Simulation summary

Task: estimate the r2SCAN meta-GGA result for W₄SiC₃ (space group Fmm2, no. 42).
Answer: cell volume per atom 12 Å³/atom

Task: estimate the DFT (PBEsol) result for BaMg2Sb2 (space group P-3m1).
Answer: E_form -0.8 eV per atom

Q: What does PET-OMat-S (machine-learned potential) give for LaFeSi3 (space group Fmm2)?
A: The cell volume per atom is 17 Å³/atom.

Q: What does Stillinger-Weber (force field) give for Hg₆S₂TeSe₃ (space group P1, no. 1)?
A: The cell volume per atom is 28 Å³/atom.

Task: estimate the r2SCAN meta-GGA result for AgSbTe (space group C2/m, no. 12) (remark: without LO-TO splitting).
Answer: highest-frequency Γ mode without LO–TO splitting 175 cm^-1

Q: What does PET-OMat-S (machine-learned potential) give for Ru₄Al₃Ge (space group P4/mmm, no. 123) (on the lattice of Fe4Al3Ge) (remark: without LO-TO splitting)?
A: The highest-frequency Γ mode without LO–TO splitting is 417 cm^-1.

Task: estimate the DFT (PBEsol) result for GeO₂ (space group Ama2, no. 40).
Answer: elastic Debye temperature θ_D 302.7 K
Experimentally, GeO2 (rutile, P42/mnm) has a Debye temperature of 773.3 K (293 K, from elastic constants, Hill average of single-crystal elastic constants, ultrasonic pulse).

Q: What does DFT (PBEsol) give for LiLaSe₂ (space group R3̄m, no. 166)?
A: The electron band mass is 0.45 mₑ.

Task: estimate the HSE06 hybrid DFT result for MgAuGaSe3 (space group Cm) (on the lattice of MgAgGaSe3).
Answer: mean nearest-neighbour (NN) spacing 2.455 Å and average of the 4 shortest interatomic distances from the Au site 2.660 Å

Task: estimate the DFT-LDA result for MgY₃N (space group Pm3̄m, no. 221).
Answer: lowest q = 0 optical phonon frequency ν_opt (minus sign if imaginary) 120.6 cm^-1

Q: What does WC give for Cu₂HgSiSSe₃ (space group Cm, no. 8) (remark: doubtful: it includes the strain energy of another functional's geometry)?
A: The E_form is -0.3 eV per atom.

Q: What does DFT (PBEsol) give for SrFeCoP₂ (space group I4̄m2, no. 119)?
A: The cell volume per atom is 16 Å³/atom.